DFT results

Compound  System  Theory  Remark  Nuclear quadrupole coupling constant C_Q of ¹⁷O [MHz]
a-InGaZnO (In:Ga:Zn = 3:2:1)  O atom (bonded to 1 In and 2 Ga; 2.73 Å from the defect) at an O vacancy holding two H (charge +2; as one H on metal and a hydroxyl; the missing O was bonded to 2 In and 2 Ga; nearest metals Ga at 1.7 Å, In at 2.3 Å, In at 2.4 Å, Ga at 2.6 Å and In at 3.5 Å)  LAK on r²SCAN geometries  such values missed their lab check; a learned potential made the glass  4.01
a-In-Ga-O (cation ratio In:Ga = 3:1)  O atom (bonded to 2 In and 1 Ga at 1.91 to 2.12 Å), defect-free, melt-quenched sample 6  r²SCAN with semicore states  such values missed their lab check; a learned potential made the glass  4.81